Calculated properties

Task: estimate the r²SCAN molecular dynamics result for one impact of a neutral 25 eV He atom on bare (100) face of W (projectile launched perpendicular to the surface, aimed to miss top-layer tungsten by 1.36 Å and tungsten 1.5 Å deep by 1.23 Å, 0 K substrate, depths taken from the highest host atom, negative above it) (remark: one trajectory, not a mean).
Answer: kinetic energy (KE) of the substrate atoms at a simulation time of 12.2 fs 0.08 eV, kinetic energy (KE) of the substrate atoms at a simulation time of 14.7 fs 0.47 eV, kinetic energy (KE) of the substrate atoms at a simulation time of 19.1 fs 0.96 eV, kinetic energy (KE) of the substrate atoms at a simulation time of 27.4 fs 1.67 eV, kinetic energy (KE) of the substrate atoms at a simulation time of 42.1 fs 1.41 eV and kinetic energy (KE) of the substrate atoms at a simulation time of 54.6 fs 1.23 eV

Task: estimate the r²SCAN molecular dynamics result for one impact of a neutral 25 eV Ar atom on fluorinated (-111) surface of monoclinic HfO2 with 18.3 fluorine atoms per square nanometer (incident along the normal, aimed at a point 0.1 Å from the middle of the widest gap between the top atoms, on a line that passes 1.73 Å from F 1.0 Å above the top and 1.85 Å from F 0.3 Å above the top, slab at 0 K, depths below the host's highest atom, negative above it) (remark: one trajectory, not a mean).
Answer: kinetic energy (KE) of the substrate atoms at a simulation time of 132.7 fs 6.64 eV and kinetic energy (KE) of the substrate atoms at a simulation time of 174.6 fs 7.57 eV

Q: What does r²SCAN molecular dynamics give for one impact of a neutral 25 eV H atom on monolayer of MoS2 (incident along the normal, aimed at a point 0.1 Å from the highest Mo atom, on a line that passes 1.77 Å from S at the top and 1.80 Å from S at the top, slab at 0 K, depths below the host's highest atom, negative above it) (remark: one trajectory, not a mean)?
A: The kinetic energy (KE) of the substrate atoms at a simulation time of 53.7 fs is 0.49 eV.

Task: estimate the r²SCAN molecular dynamics result for one impact of a neutral 4 eV Xe atom on bare (111) face of Pt (θ_i = 45° from the normal, impact parameters b_1 = 1.53 Å and b_2 = 1.54 Å (both top-layer Pt), T_s = 0 K, depth = 0 at the topmost host atom, negative above) (remark: one trajectory, not a mean).
Answer: kinetic energy (KE) of the substrate atoms at a simulation time of 1.3 fs 0.00 eV, kinetic energy (KE) of the substrate atoms at a simulation time of 27.2 fs 0.00 eV, kinetic energy (KE) of the substrate atoms at a simulation time of 53.7 fs 0.00 eV, kinetic energy (KE) of the substrate atoms at a simulation time of 80.2 fs 0.00 eV, kinetic energy (KE) of the substrate atoms at a simulation time of 107.2 fs 0.01 eV and kinetic energy (KE) of the substrate atoms at a simulation time of 136.3 fs 0.12 eV

Task: estimate the r²SCAN molecular dynamics result for one impact of a neutral 56 eV Ar atom on graphite(0001) surface (normal incidence, aimed 0.1 Å from the center of the widest gap in the top layer, impact parameters 1.32 and 1.36 Å to two top-layer C atoms, slab temperature 0 K, depth measured from the topmost host atom (negative above it)) (remark: the total energy wasn't well conserved; one trajectory, not a mean).
Answer: kinetic energy (KE) of the substrate atoms at a simulation time of 37.3 fs 17.54 eV, kinetic energy (KE) of the substrate atoms at a simulation time of 78.1 fs 19.82 eV, kinetic energy (KE) of the substrate atoms at a simulation time of 105.5 fs 16.15 eV, kinetic energy (KE) of the substrate atoms at a simulation time of 116.1 fs 22.32 eV, kinetic energy (KE) of the substrate atoms at a simulation time of 127 fs 21.36 eV and kinetic energy (KE) of the substrate atoms at a simulation time of 148.8 fs 25.33 eV

Q: What does r²SCAN molecular dynamics give for one impact of a neutral 25 eV Ar atom on Si(100)-(2×1), with one Cl on each dimer atom (incident along the normal, on a line that passes 1.91 Å from Si 1.2 Å below the top and 0.14 Å from Si 2.5 Å below the top, slab at 0 K, depths below the host's highest atom, negative above it) (remark: one trajectory, not a mean)?
A: The kinetic energy (KE) of the substrate atoms at a simulation time of 37.3 fs is 0.35 eV, the kinetic energy (KE) of the substrate atoms at a simulation time of 43.4 fs is 0.43 eV, the kinetic energy (KE) of the substrate atoms at a simulation time of 57.3 fs is 5.86 eV, the kinetic energy (KE) of the substrate atoms at a simulation time of 103.3 fs is 7.20 eV, the kinetic energy (KE) of the substrate atoms at a simulation time of 269.2 fs is 6.09 eV and the kinetic energy (KE) of the substrate atoms at a simulation time of 389.2 fs is 4.54 eV.

Q: What does r²SCAN molecular dynamics give for one impact of a neutral 25 eV Ar atom on bare (111) face of Cu (normal incidence, aimed 0.1 Å from the center of the widest gap in the top layer, impact parameters 1.36 and 1.47 Å to two top-layer Cu atoms, slab temperature 0 K, depth measured from the topmost host atom (negative above it)) (remark: one trajectory, not a mean)?
A: The kinetic energy (KE) of the substrate atoms at a simulation time of 36.6 fs is 8.55 eV, the kinetic energy (KE) of the substrate atoms at a simulation time of 78.4 fs is 13.10 eV, the kinetic energy (KE) of the substrate atoms at a simulation time of 106.8 fs is 8.65 eV, the kinetic energy (KE) of the substrate atoms at a simulation time of 129.2 fs is 5.52 eV, the kinetic energy (KE) of the substrate atoms at a simulation time of 149.5 fs is 6.08 eV and the kinetic energy (KE) of the substrate atoms at a simulation time of 169.3 fs is 6.59 eV.

Q: What does r²SCAN molecular dynamics give for one impact of a neutral 25 eV Ar atom on F- and NH-containing amorphous Si3N4 after atomic rearrangement (incident along the normal, aimed at a point 0.1 Å from the highest Si atom, on a line that passes 0.69 Å from F 0.6 Å above the top and 0.10 Å from Si 0.8 Å below the top, slab at 0 K, depths below the host's highest atom, negative above it) (remark: one trajectory, not a mean; a learned potential made the glass)?
A: The kinetic energy (KE) of the substrate atoms at a simulation time of 64.7 fs is 7.23 eV, the kinetic energy (KE) of the substrate atoms at a simulation time of 102.2 fs is 5.50 eV, the kinetic energy (KE) of the substrate atoms at a simulation time of 118.7 fs is 7.05 eV, the kinetic energy (KE) of the substrate atoms at a simulation time of 135.2 fs is 7.02 eV, the kinetic energy (KE) of the substrate atoms at a simulation time of 167.8 fs is 6.70 eV and the kinetic energy (KE) of the substrate atoms at a simulation time of 209.2 fs is 7.10 eV.

Task: estimate the r²SCAN molecular dynamics result for one impact of a neutral 25 eV Ar atom on rearranged form of amorphous SiO2 with F (normally incident, aimed 0.56 Å from F at depth 1.4 Å and 0.92 Å from Si at depth 2.3 Å, substrate temperature 0 K, depths relative to the highest substrate atom, negative above it) (remark: the total energy wasn't well conserved; one trajectory, not a mean; a learned potential made the glass).
Answer: kinetic energy (KE) of the substrate atoms at a simulation time of 67.3 fs 7.53 eV, kinetic energy (KE) of the substrate atoms at a simulation time of 164.5 fs 9.27 eV, kinetic energy (KE) of the substrate atoms at a simulation time of 271 fs 7.91 eV, kinetic energy (KE) of the substrate atoms at a simulation time of 379.7 fs 5.20 eV, kinetic energy (KE) of the substrate atoms at a simulation time of 487.6 fs 4.16 eV and kinetic energy (KE) of the substrate atoms at a simulation time of 529.6 fs 3.79 eV